Calculated properties

formula	space group	system	method	non-dissociative N2 adsorption energy with the RPBE functional [eV]
ZnRh3Sm2	R-3m	(01-12) surface plane	RPBE	-0.67
211 MAX phase AlV2C	-	(10-10) surface plane	RPBE	-0.37
AlLa2Ge2	C2/c	(20-1) surface plane	RPBE	-0.41
Hf2SiC	P63/mmc	(10-10) surface plane	RPBE	-0.58
Al2YGe2	P-3m1	(10-12) surface plane	RPBE	-0.20
Ga2Zr	Cmmm	(131) surface plane	RPBE	-0.44
InTi3N	Pm-3m	(100) surface plane	RPBE	-2.05
Y12Ni6Bi	Im-3	(110) surface	RPBE	-2.25
In5RhLa	P4/mmm	(001) surface plane	RPBE	-0.20
Yb3Ge5	P-62m	(10-10) surface plane	RPBE	-0.20
B19 IrW	-	(100) surface plane	RPBE	-0.41
cubic VSrO3	-	(100) surface plane	RPBE	-0.11
MgGeAs2	I-42d	(110) surface plane	RPBE	-0.07
PdScP	Pnma	(210) surface plane	RPBE	-0.22
In8Sr19N7	Fm-3m	(111) surface plane	RPBE	-0.40
GaCo4Mn3	I4/mmm	(100) surface plane	RPBE	-0.69